| compound | case | method | remark | ¹⁷O A-tensor eigenvalue of smallest magnitude [MHz] | principal component of A(¹⁷O) with the second-largest magnitude [MHz] | principal component of A(¹⁷O) with the largest absolute value [MHz] | core-polarisation term of the isotropic ¹⁷O HFCC [MHz] |
|---|---|---|---|---|---|---|---|
| baddeleyite-type HfO2 | W–O complex (W_Hf–O_i), charge +1, spin 1/2, about C1 symmetry, nucleus: O with 3 Hf at 2.03 to 2.17 Å, 2.58 Å from the atom with the most spin | HSE06 | this charge is never the stable one | -1.86 | -1.91 | -16.3 | 3.79 |